Calculated properties

| Crystal | Space group | Theory | Result |
|---|---|---|---|
| Ag₆InSb | I4/mmm, #139 | PBEsol | lowest Γ-point phonon frequency excluding acoustic modes (imaginary reported as negative) 14.32 1/cm |
| Ti₄CrCN₄ | I4mm, #107 | SevenNet-l3i5 (machine-learned potential) | lowest Γ-point phonon frequency excluding acoustic modes (imaginary reported as negative) 106.9 1/cm |
| Nb₂MoAu₂ | I4/mmm, #139 | PET-MAD-S 1.6 (machine-learned potential) | lowest Γ-point phonon frequency excluding acoustic modes (imaginary reported as negative) 83.78 1/cm |
| Pb₃Zn₂Te₅ | R3̄m, #166 | PET-MAD-S 1.6 (machine-learned potential) | lowest Γ-point phonon frequency excluding acoustic modes (imaginary reported as negative) -46.91 1/cm |
| Ca₂ScTaO₆ | P4/mmm, #123 | PBEsol | lowest Γ-point phonon frequency excluding acoustic modes (imaginary reported as negative) -134.8 1/cm; average high-frequency dielectric constant 4.892; mean long-wavelength refractive index 2.212 |
| LiHfRhGe | F-43m | r2SCAN | lowest Γ-point phonon frequency excluding acoustic modes (imaginary reported as negative) 169.0 1/cm |
| ordered TiAuAl₀.₅Ga₀.₅ | P4̄m2, #115 | PET-OMat-S (machine-learned potential) | lowest Γ-point phonon frequency excluding acoustic modes (imaginary reported as negative) 92.96 1/cm |
| SmCoGa | P4/nmm, #129 | PET-OMat-S (machine-learned potential) | lowest Γ-point phonon frequency excluding acoustic modes (imaginary reported as negative) 76.28 1/cm |